Computed values

## HfTiV2O8 in C222
PW91 results
remark: doubtful: it includes the strain energy of another functional's geometry
energy of mixing from TiVO4 and HfVO4 in the I-4m2 structure: -0.077 meV/atom